First-principles data

ALD surface step Ru(CH3C(O)CHC(CH2)O)* → Ru* + CH3C(O)CHC(CH2)O* on the Al/Ru-terminated RuAl(110) slab by r2SCAN+rVV10//rev-vdW-DF2 (remark: this method puts whole depositions too far uphill; the slab's lower magnetic state isn't used) => reaction energy (each species adsorbed separately) 0.34 eV
bare Mo(110), reaction CoCp2 → Co(C5H5)* + C5H5* (dissociative adsorption), 1.12 nm² cell by RPBE//r2SCAN+rVV10 (remark: not checked against measurements) => reaction energy (from the separated reactants to the product) -2.71 eV
carbon-depositing step COH* → OH* + C* on the (100) face of iridium by optB88-vdW//rev-vdW-DF2 (remark: not checked against measurements) => reaction energy (each species adsorbed separately) -0.18 eV
the reaction SiH3CH3* → CH3* + SiH3* on Ru/Si-terminated CsCl-type RuSi(110) precovered with 14.4 Si per nm², 0.97 nm² cell by optB88-vdW//rev-vdW-DF2 (remark: not checked against measurements; the surface itself rearranges; the layer rearranges into a higher form than its reference, and a lower one may exist) => reaction energy (each species adsorbed separately) -0.54 eV
organosilicate glass (SiCOH) with one methyl group to three Si (modelled as Si30C10O55H30), reaction Si-CH3 + HBr → Si-Br + CH4 of one molecule with one Si-CH3 bond, at one 1.84 Å bond picked for a low product, with the attacked Si bonded to 3 O and 1 C, and the leaving C to 3 H and 1 Si at angles of 111°, 111° and 111° to the bond by r2SCAN+rVV10 (remark: this method missed its lab check on reaction energies; the glass is a bond-switching model) => reaction energy (from the free gas and the empty glass, with the by-product removed to the gas, negative if favourable) -1.01 eV
the reaction SiCl2F* → SiCl2* + F* on Si/Ti-terminated Ti5Si3(0001) by RPBE//rev-vdW-DF2 (remark: not checked against measurements; the program warned about an electronic state) => reaction energy (each species adsorbed separately) -0.92 eV
surface reaction C2H2_ads → CHC_ads + H_ads on tetragonal MoSi2(110) terminated by both Mo and Si atoms by RPBE//rev-vdW-DF2 (remark: not checked against measurements) => reaction energy (each species adsorbed separately) 1.10 eV
reaction PH* → H* + P* on Al/Cu-terminated η2-CuAl(001) (axes b < c < a) by rev-vdW-DF2 (remark: not checked against measurements) => reaction energy (each species adsorbed separately) -0.49 eV
the reaction CHCHNH2* → CHCHNH* + H* on Al-terminated Ni2Al3(10-11) by r2SCAN+rVV10//rev-vdW-DF2 (remark: not checked against measurements) => reaction energy (each species adsorbed separately) -0.55 eV
Al(CH3)3F* fragmentation step giving Al(CH3)2F* + CH3* on an Pt(111) slab by RPBE//rev-vdW-DF2 (remark: this method puts whole depositions too far uphill; a bond is so stretched that an adsorbate may be little more than its pieces) => reaction energy (each species adsorbed separately) -0.76 eV
the reaction cyclo[CH2CH2CH2CH2CH]* → cyclo[CH2CH2CH2CHCH]* + H* on Rh(100) by rev-vdW-DF2 (remark: not checked against measurements) => reaction energy (each species adsorbed separately) -0.51 eV
the reaction cyclo[CH(SiI)CHCHCHCH]* → (Cp)* + SiI* on Si/Ti-terminated C54-TiSi2(131) (axes a < b < c) by rev-vdW-DF2 (remark: not checked against measurements) => reaction energy (each species adsorbed separately) -1.35 eV
α-quartz SiO2(10-10) with a vicinal silanol density of 7.6 nm⁻², etch step (*O)3Si(OH) + HF(g) + NH3(g) → (*O)3SiF + H2O(g) + NH3(g) (HF replacing OH, with NH3 as the proton's relay), periodic slab with a lateral area of 1.31 nm² by rev-vdW-DF2//r2SCAN+rVV10 (remark: not checked against measurements) => reaction energy (from the separated reactants to the separated products) 0.08 eV, reaction energy (from the separated reactants to the adsorbed products, before desorption) -1.14 eV, desorption energy of both gaseous products 1.22 eV
reaction Al(C2H5)(Cp)* → Al(Cp)* + C2H5* on Al/Cu-terminated θ-CuAl2(101) by optB88-vdW//rev-vdW-DF2 (remark: this method puts whole depositions too far uphill) => reaction energy (each species adsorbed separately) -0.07 eV
reaction CNH2* → NH2* + C* on Al-terminated D023-ZrAl3(110) by rev-vdW-DF2 (remark: not checked against measurements) => reaction energy (each species adsorbed separately) -1.22 eV
ZnSnO3 (amorphous), reaction Zn-O + H2 → Zn-H + H-O of one molecule with one Zn-O bond, mean from a sample of 3 typical bonds by r2SCAN on r2SCAN+rVV10 geometries (remark: the same calculation in r2SCAN+rVV10 missed its lab check on reaction energies; a learned potential made the glass; the search is unsure in glasses with a metal; reducing the cations instead may be far more favourable; at some sites the attacked bond doesn't fully break; at some sites the energy may include a settling of the glass) => reaction energy (from the free gas and the empty glass, negative if favourable) 1.37 eV
GaSb (110) surface, otherwise clean, reaction AsH2* + H* → AsH* + H2(g) (elimination from an adsorbed fragment; the group's H leaves with the other site's H) at two bonded surface atoms (Ga-AsH2 and Sb-H), 1.58 nm² slab cell by r2SCAN+rVV10 (remark: not checked against measurements; the path's product lies well above the lowest) => reaction energy (to the separated products) 0.47 eV, reaction energy (to the adsorbed products, before desorption) 0.43 eV, desorption energy of the gaseous product 0.04 eV
reaction HfHCpCl* → HfHCl* + (Cp)* on Hf/N-terminated HfN(100) by rev-vdW-DF2 (remark: this method puts whole depositions too far uphill) => reaction energy (each species adsorbed separately) 0.89 eV
clean stepped Si(001)-2×1 with rebonded SB steps, reaction SnH4(g) → SnH3* + H* (dissociative adsorption) at the two atoms of the upper terrace's last dimer (bare Si and bare Si), 4.73 nm² slab cell by HSE06-D3(BJ)//r2SCAN+rVV10 (remark: not checked against measurements; the steps were kept buckled, though a level form with spins is lower in some methods) => reaction energy (from the separated reactants to the product) -2.58 eV
hydroxylated monoclinic ZrO2(-111), with 4.5 bridging OH per nm², reaction O-Zr(NMe2)3* + O → O-Zr(NMe2)2(NMeCH2)* + OH (hydrogen abstraction by a radical; following O-H* + Zr(NMe2)4 → O-Zr(NMe2)3* + HNMe2; the grafted Zr is bonded to two O of the surface), 1.33 nm² cell by rev-vdW-DF2//r2SCAN+rVV10 (remark: not checked against measurements) => reaction energy (from the separated reactants to the separated products) -0.90 eV
reaction Al(iPr-amd)(CH3)* → Al(iPr-amd)* + CH3* on Co(0001), iPr-amd: N,N'-diisopropylacetamidinate by r2SCAN+rVV10//rev-vdW-DF2 (remark: this method puts whole depositions too far uphill) => reaction energy (each species adsorbed separately) -0.33 eV
cleavage of the Al(C2H5)2–dmap bond of adsorbed Al(C2H5)2(dmap) on the Al-terminated (100) surface of NiAl, dmap: 1-dimethylamino-2-propoxide by r2SCAN+rVV10//rev-vdW-DF2 (remark: this method puts whole depositions too far uphill) => reaction energy (each species adsorbed separately) -0.23 eV
elementary step SiI2N(C(CH3)(NCH3))(CH3)* → SiIN(C(CH3)(NCH3))(CH3)* + I* on CoSi2(110) with mixed Co/Si termination by rev-vdW-DF2 (remark: not checked against measurements) => reaction energy (each species adsorbed separately) -0.16 eV
reaction SiH3CH3* → CH3* + SiH3* on Si-terminated PtSi(011) (axes b < a < c) precovered with 3.8 CH2CHCH2 per nm², simulation cell of 1.58 nm² in the surface plane by optB88-vdW//rev-vdW-DF2 (remark: not checked against measurements) => reaction energy (each species adsorbed separately) -0.72 eV